Task: estimate the r²SCAN+rVV10 result for H5P3O10 (space group P1) (no spin).
Answer: volume 10.5 Å³ per atom

Task: estimate the r2SCAN result for Ta2Mo2O11 (space group R-3m).
Answer: formation energy -2.56 eV per atom

Q: What does HSE06 give for ThSiO4 (space group I41/a)?
A: The computed least direct gap is 6.88 eV and the density is 7.50 g/cm³.
In experiments on ThSiO4 (tetragonal, I41/amd), the density is 6.7 g/cm³ (298 K).

Task: estimate the r2SCAN result for ThIr (space group Pnma).
Answer: magnetic moment 0.00 μB per atom

Q: What does HSE06 give for K2Au2SnS4 (space group P-1)?
A: The computed band gap is 2.67 eV.
When it is measured, the band gap is 2.78 eV.

Task: estimate the PBE result for CsLuS2 (space group R-3m).
Answer: magnetic moment 0.00 μB per atom

Task: estimate the r²SCAN+rVV10 result for Na2CoS2 (space group Ibam).
Answer: density 2.83 g/cm³, energy above competing phases 2 meV/atom and cohesive energy 3.65 eV/atom

Q: What does r²SCAN+U give for LiFeCr2O7 (space group C2)?
A: The magnetic moment is 0.27 μB per atom.